{"formula": "Cl-precovered Rh(211) (5.6 Cl per nm²) with adsorbed CHOH", "case": "1.07 nm² cell", "xc": "rev-vdW-DF2", "remark": "this method missed its lab check on clean surfaces; an adsorbed state may be short-lived", "change in adsorption energy from the clean surface (positive if weaker) [eV]": 0.41}
{"formula": "monoclinic hafnia", "case": "substitutional Lu on the Hf site next to substitutional Sn on the Hf site, charge 0, spin 1/2, about C1 symmetry, nucleus: O with 3 Hf at 2.15 to 2.21 Å and 1 O at 2.24 Å, with the most spin", "xc": "r²SCAN on HSE06 geometries", "remark": "in a test radical the isotropic part was over 25% off the all-electron value", "isotropic ¹⁷O hyperfine coupling a [MHz]": -82.3, "axial ¹⁷O hyperfine coupling b (A∥ = a + 2b) [MHz]": -83.7}